We ran PBEsol (partly with r²SCAN force constants) + T-matrix and Boltzmann transport on manganese on the carbon site in zinc-blende SiC (net charge +2, 3 unpaired e⁻, Mn relaxes off-site to a V-Mn_i-like complex, 1E20 defects/cc, no scattering by free electrons or holes) (remark: the same calculation in r2SCAN missed its lab check on dopants that give free carriers; the defect's scattering is probably a little low; leaves out scattering by the defect's spin or reorientation; may not be converged in the phonon mesh; from a small supercell, whose images affect the defect strongly) and found that its lattice thermal conductivity at 300 K with a boundary scattering length of 20 nm is 24.9 W m⁻¹ K⁻¹, its lattice thermal conductivity at 300 K with a boundary scattering length of 100 nm is 46.3 W m⁻¹ K⁻¹ and its lattice thermal conductivity at 300 K with a boundary scattering length of 1000 nm is 69.7 W m⁻¹ K⁻¹.
We ran HSE06 (partly with r²SCAN force constants) + T-matrix and Boltzmann transport on a zinc atom occupying a tin lattice site (ZnSn) in cassiterite (tin dioxide) (q = -2, without phonon-carrier scattering, orientational average) (remark: the same calculation in r2SCAN missed its lab check on dopants that give free carriers; the defect's scattering is probably a little low; the change in the bonds probably reaches beyond the atoms calculated) and found that its κ_lat(300 K) at a defect concentration of 1×10¹⁷ cm⁻³ is 47.7 W m⁻¹ K⁻¹, its κL at 300 K with 1 × 10¹⁸ defects/cm³ is 47.6 W m⁻¹ K⁻¹, its lattice thermal conductivity κl (300 K, 1e19 defects/cm³) is 46.7 W m⁻¹ K⁻¹, its lattice thermal conductivity at 300 K for a defect concentration of 1 × 10²⁰ cm⁻³ is 39.9 W m⁻¹ K⁻¹ and its phononic thermal conductivity at 300 K with 1 × 10²¹ defects per cubic centimetre is 21.3 W m⁻¹ K⁻¹.
We ran PBEsol (partly with r²SCAN force constants) + T-matrix and Boltzmann transport on a chromium interstitial (Cr_i) in cubic boron phosphide (neutral defects at 1e20 cm⁻³) (remark: the same calculation in r2SCAN missed its lab check; from a small supercell, whose images affect the defect strongly) and found that its lattice thermal conductivity κL at 300 K with the defect modeled as a massless force-constant perturbation is 246 W m⁻¹ K⁻¹.
When a sodium interstitial (Na_i) in cubic diamond (carbon) (charge state +1, free-carrier scattering neglected, defect concentration 1 × 10²⁰ cm⁻³) is calculated with PBEsol (partly with r²SCAN force constants) + T-matrix and Boltzmann transport (remark: the same calculation in r2SCAN missed its lab check on dopants that give free carriers; from a small supercell, whose images affect the defect strongly), the lattice thermal conductivity at 300 K with a boundary scattering length of 20 nm is 55.7 W m⁻¹ K⁻¹, the lattice thermal conductivity at 300 K with a boundary scattering length of 100 nm is 127 W m⁻¹ K⁻¹ and the lattice thermal conductivity at 300 K with a boundary scattering length of 1000 nm is 241 W m⁻¹ K⁻¹.
When a carbon interstitial (C_i) in c-silicon (charge state +1, 1 unpaired electron, free-carrier scattering neglected) is calculated with HSE06 (partly with r²SCAN force constants) + T-matrix and Boltzmann transport (remark: the same calculation in r2SCAN missed its lab check on dopants that give free carriers; leaves out scattering by the defect's spin or reorientation; rough, as it's largely extrapolated to long waves; from a small supercell, whose images affect the defect strongly), the phononic thermal conductivity at 300 K with 1 × 10²¹ defects per cubic centimetre is 29.8 W m⁻¹ K⁻¹.
When O on As's site in zinc-blende AlAs [F-43m] (charge +1, O relaxed off the site, no free-carrier scattering, 1e20 defects/cm³) is calculated with HSE06 (partly with r²SCAN force constants) + T-matrix and Boltzmann transport (remark: the same calculation in r2SCAN missed its lab check on dopants that give free carriers; the defect's scattering is probably a little low), the lattice thermal conductivity at 300 K with a boundary scattering length of 20 nm is 6.26 W m⁻¹ K⁻¹, the lattice thermal conductivity at 300 K with a boundary scattering length of 100 nm is 12.0 W m⁻¹ K⁻¹ and the lattice thermal conductivity at 300 K with a boundary scattering length of 1000 nm is 21.0 W m⁻¹ K⁻¹.
When Nb on Ga's site in beta-Ga2O3 [C2/m] (octahedral Ga site, charge +2, no free-carrier scattering, averaged over directions) is calculated with r²SCAN + T-matrix and Boltzmann transport (remark: this method missed its lab check on dopants that give free carriers; the defect's scattering is probably a little low), the κ_lat(300 K) at a defect concentration of 1×10¹⁷ cm⁻³ is 18.7 W m⁻¹ K⁻¹, the κL at 300 K with 1 × 10¹⁸ defects/cm³ is 18.7 W m⁻¹ K⁻¹, the lattice thermal conductivity κl (300 K, 1e19 defects/cm³) is 18.2 W m⁻¹ K⁻¹, the lattice thermal conductivity at 300 K for a defect concentration of 1 × 10²⁰ cm⁻³ is 15.2 W m⁻¹ K⁻¹ and the phononic thermal conductivity at 300 K with 1 × 10²¹ defects per cubic centimetre is 8.55 W m⁻¹ K⁻¹.
When a germanium atom occupying a phosphorus lattice site (GeP) in zinc-blende indium phosphide (charge state -1, free-carrier scattering neglected, defect concentration 1 × 10²⁰ cm⁻³) is calculated with HSE06 (partly with r²SCAN force constants) + T-matrix and Boltzmann transport (remark: the same calculation in r2SCAN missed its lab check on dopants that give free carriers; the defect's scattering is probably a little low), the κ_lat at 300 K with the defect modeled as a pure force-constant perturbation is 53.7 W m⁻¹ K⁻¹.
We ran PBEsol (partly with r²SCAN force constants) + T-matrix and Boltzmann transport on a titanium atom occupying a silicon lattice site (TiSi) in beta-silicon nitride (isotropic average, with 1e20 neutral defects per cm³) (remark: the same calculation in r2SCAN missed its lab check; this method makes the pure crystal's conductivity far too high) and found that its lattice thermal conductivity at 300 K with a boundary scattering length of 20 nm is 17.8 W m⁻¹ K⁻¹, its lattice thermal conductivity at 300 K with a boundary scattering length of 100 nm is 34.7 W m⁻¹ K⁻¹ and its lattice thermal conductivity at 300 K with a boundary scattering length of 1000 nm is 60.4 W m⁻¹ K⁻¹.
We ran PBEsol (partly with r²SCAN force constants) + T-matrix and Boltzmann transport on a tantalum atom occupying a hafnium lattice site (TaHf) in monoclinic hafnium oxide [P21/c] (defects of charge +1 at 1×10²⁰ cm⁻³, no scattering by free electrons or holes, mean over crystal directions) (remark: the same calculation in r2SCAN missed its lab check on dopants that give free carriers; the change in the bonds probably reaches beyond the atoms calculated; the host's anharmonic force constants fit less well than usual) and found that its lattice thermal conductivity at 300 K with defect scattering from the mass difference only is 13.1 W m⁻¹ K⁻¹.
We ran PBEsol (partly with r²SCAN force constants) + T-matrix and Boltzmann transport on a gadolinium atom occupying an aluminum lattice site (GdAl) in α-alumina [R-3c] (isotropic average, with 1e20 neutral defects per cm³) (remark: the same calculation in r2SCAN missed its lab check; may not be converged in the phonon mesh) and found that its lattice thermal conductivity at 300 K with a boundary scattering length of 20 nm is 10.1 W m⁻¹ K⁻¹, its lattice thermal conductivity at 300 K with a boundary scattering length of 100 nm is 14.8 W m⁻¹ K⁻¹ and its lattice thermal conductivity at 300 K with a boundary scattering length of 1000 nm is 19.9 W m⁻¹ K⁻¹.
We ran r²SCAN + T-matrix and Boltzmann transport on a carbon atom occupying a gallium lattice site (CGa) in zinc-blende gallium arsenide [F-43m] (neutral charge state, 1 unpaired electron, defect concentration 1 × 10²⁰ cm⁻³) (remark: this method missed its lab check; leaves out scattering by the defect's spin or reorientation; the change in the bonds probably reaches beyond the atoms calculated) and found that its lattice thermal conductivity at 300 K with defect scattering from the mass difference only is 35.3 W m⁻¹ K⁻¹ and its κ_lat at 300 K with the defect modeled as a pure force-constant perturbation is 27.6 W m⁻¹ K⁻¹.
When zinc-blende cadmium telluride [F-43m] is calculated with r²SCAN + Boltzmann transport (3- and 4-phonon and isotope scattering) (remark: well above measurements, though those samples conduct poorly), the lattice thermal conductivity at 300 K with a boundary scattering length of 20 nm is 1.37 W m⁻¹ K⁻¹, the lattice thermal conductivity at 300 K with a boundary scattering length of 100 nm is 2.62 W m⁻¹ K⁻¹ and the lattice thermal conductivity at 300 K with a boundary scattering length of 1000 nm is 4.64 W m⁻¹ K⁻¹.
We ran PBEsol (partly with r²SCAN force constants) + T-matrix and Boltzmann transport on a fluorine atom occupying a phosphorus lattice site (FP) in zinc-blende gallium phosphide [F-43m] (charge state +2, off-center F, free-carrier scattering neglected, defect concentration 1×10²⁰ cm⁻³) (remark: the same calculation in r2SCAN missed its lab check on dopants that give free carriers; the defect's scattering is probably a little low) and found that its lattice thermal conductivity at 300 K with a boundary scattering length of 20 nm is 5.62 W m⁻¹ K⁻¹, its lattice thermal conductivity at 300 K with a boundary scattering length of 100 nm is 9.94 W m⁻¹ K⁻¹ and its lattice thermal conductivity at 300 K with a boundary scattering length of 1000 nm is 15.4 W m⁻¹ K⁻¹.
We ran HSE06 (partly with r²SCAN force constants) + T-matrix and Boltzmann transport on Pb on Al's site in wurtzite AlN [P63mc] (charge -1, no free-carrier scattering, 1e20 defects/cm³, averaged over directions) (remark: the same calculation in r2SCAN missed its lab check on dopants that give free carriers) and found that its lattice thermal conductivity at 300 K with defect scattering from the mass difference only is 118 W m⁻¹ K⁻¹.
When a zinc interstitial (Zn_i) in zinc-blende Ge0.5Si0.5 (ordered approximant, zero net defect charge) is calculated with PBEsol (partly with r²SCAN force constants) + T-matrix and Boltzmann transport (remark: the same calculation in r2SCAN missed its lab check; from a small supercell, whose images affect the defect strongly; the real, disordered material conducts heat much less well), the κ_lat(300 K) at a defect concentration of 1×10¹⁷ cm⁻³ is 108 W m⁻¹ K⁻¹, the κL at 300 K with 1 × 10¹⁸ defects/cm³ is 105 W m⁻¹ K⁻¹, the lattice thermal conductivity κl (300 K, 1e19 defects/cm³) is 84.6 W m⁻¹ K⁻¹, the lattice thermal conductivity at 300 K for a defect concentration of 1 × 10²⁰ cm⁻³ is 46.5 W m⁻¹ K⁻¹ and the phononic thermal conductivity at 300 K with 1 × 10²¹ defects per cubic centimetre is 18.6 W m⁻¹ K⁻¹.
When an oxygen interstitial (O_i) in cubic boron nitride [F-43m] (q = -2, no scattering by free electrons or holes) is calculated with PBEsol (partly with r²SCAN force constants) + T-matrix and Boltzmann transport (remark: the same calculation in r2SCAN missed its lab check on dopants that give free carriers; the defect's scattering is probably a little low), the κ_lat(300 K) at a defect concentration of 1×10¹⁷ cm⁻³ is 865 W m⁻¹ K⁻¹, the κL at 300 K with 1 × 10¹⁸ defects/cm³ is 835 W m⁻¹ K⁻¹, the lattice thermal conductivity κl (300 K, 1e19 defects/cm³) is 656 W m⁻¹ K⁻¹, the lattice thermal conductivity at 300 K for a defect concentration of 1 × 10²⁰ cm⁻³ is 311 W m⁻¹ K⁻¹ and the phononic thermal conductivity at 300 K with 1 × 10²¹ defects per cubic centimetre is 118 W m⁻¹ K⁻¹.
We ran HSE06 (partly with r²SCAN force constants) + T-matrix and Boltzmann transport on a magnesium atom occupying an indium lattice site (MgIn) in zinc-blende indium arsenide (charge state -1, free-carrier scattering neglected, defect concentration 1 × 10²⁰ cm⁻³) (remark: the same calculation in r2SCAN missed its lab check on dopants that give free carriers; the change in the bonds probably reaches beyond the atoms calculated) and found that its lattice thermal conductivity at 300 K with defect scattering from the mass difference only is 21.8 W m⁻¹ K⁻¹.
We ran r²SCAN + T-matrix and Boltzmann transport on a tungsten atom occupying an indium lattice site (WIn) in bixbyite indium oxide (indium site of C2 point symmetry, charge q = +3, scattering from mobile carriers omitted, [defect] = 1 × 10²⁶ m⁻³) (remark: this method missed its lab check on dopants that give free carriers; the defect's scattering is probably a little low) and found that its κ_lat at 300 K with the defect modeled as a pure force-constant perturbation is 11.1 W m⁻¹ K⁻¹.
We ran HSE06 (partly with r²SCAN force constants) + T-matrix and Boltzmann transport on Cu on Al's site in AlSb [F-43m] (charge -2, no free-carrier scattering, 1e20 defects/cm³) (remark: the same calculation in r2SCAN missed its lab check on dopants that give free carriers; the defect's scattering is probably a little low) and found that its lattice thermal conductivity at 300 K with a boundary scattering length of 20 nm is 4.83 W m⁻¹ K⁻¹, its lattice thermal conductivity at 300 K with a boundary scattering length of 100 nm is 11.1 W m⁻¹ K⁻¹ and its lattice thermal conductivity at 300 K with a boundary scattering length of 1000 nm is 22.8 W m⁻¹ K⁻¹.
We ran r²SCAN + T-matrix and Boltzmann transport on a rhodium atom occupying a gallium lattice site (RhGa) in wurtzite gallium nitride [P63mc] (charge state +2, free-carrier scattering neglected, defect concentration 1 × 10²⁰ cm⁻³) (remark: this method missed its lab check on dopants that give free carriers; the defect's scattering is probably a little low) and found that its 300 K lattice thermal conductivity k⊥c is 132 W m⁻¹ K⁻¹ and its lattice contribution to the thermal conductivity in the c direction at 300 K is 124 W m⁻¹ K⁻¹.
We ran PBEsol (partly with r²SCAN force constants) + T-matrix and Boltzmann transport on a tin atom occupying a phosphorus lattice site (SnP) in B3 aluminum phosphide (charge state -1, free-carrier scattering neglected, defect concentration 1 × 10²⁰ cm⁻³) (remark: the same calculation in r2SCAN missed its lab check on dopants that give free carriers; the defect's scattering is probably a little low) and found that its κ_lat at 300 K with the defect modeled as a pure force-constant perturbation is 59.6 W m⁻¹ K⁻¹.
When an indium atom occupying a germanium lattice site (InGe) in rutile germanium dioxide [P42/mnm] (defects of charge -1 at 1×10²⁰ cm⁻³, no scattering by free electrons or holes, mean over crystal directions) is calculated with HSE06 (partly with r²SCAN force constants) + T-matrix and Boltzmann transport (remark: the same calculation in r2SCAN missed its lab check on dopants that give free carriers; the defect's scattering is probably a little low), the lattice thermal conductivity at 300 K with a boundary scattering length of 20 nm is 13.1 W m⁻¹ K⁻¹, the lattice thermal conductivity at 300 K with a boundary scattering length of 100 nm is 22.1 W m⁻¹ K⁻¹ and the lattice thermal conductivity at 300 K with a boundary scattering length of 1000 nm is 33.0 W m⁻¹ K⁻¹.
We ran r²SCAN + T-matrix and Boltzmann transport on a calcium atom occupying an indium lattice site (CaIn) in rhombohedral indium gallium zinc oxide [R3m] (modeled as ordered, 1 x 10^20 defects per cm^3 of charge -1, ignoring phonon scattering by free carriers, mean over all directions) (remark: this method missed its lab check on dopants that give free carriers; the defect's scattering is probably a little low; the real, disordered material conducts heat much less well) and found that its κ_lat at 300 K with the defect modeled as a pure force-constant perturbation is 23.4 W m⁻¹ K⁻¹.